Calculated properties

According to r²SCAN, Zn4Te3S (Pmn21) has a static dielectric constant of 10.1. According to HSE06, KLi6TaO6 (R-3m) has a static dielectric constant of 11.4. According to r²SCAN, ScAsO3 (Pnma) has a static dielectric constant of 20.6. According to r²SCAN, GaGeO3 (P-31m, trigonal) has a static dielectric constant of 9.2. At the r²SCAN+rVV10 level, CsHg2Br5 (P21/m) shows a static dielectric constant of 15.3. According to r²SCAN, scandium metaphosphate (Cc, monoclinic) has a static dielectric constant of 6.3. According to B3LYP, Ag2CdSiTeS3 (Cm, monoclinic) has a static dielectric constant of 10.1. At the r²SCAN level, BaNd2O4 (Pnma, orthorhombic) shows a static dielectric constant of 23.1. According to HSE06, LaCu3Se3 (P-31m, trigonal) has a static dielectric constant of 14.8. At the r²SCAN level, Sr3CaN2Cl2 (Cm, monoclinic) shows a static dielectric constant of 13.6. According to r²SCAN+rVV10, KCu2TaSe4 (Ama2, orthorhombic) has a static dielectric constant of 10.0. According to r²SCAN+rVV10, with HSE06's ε∞, Mg4MnTe5 (I-4) has a static dielectric constant of 7.4.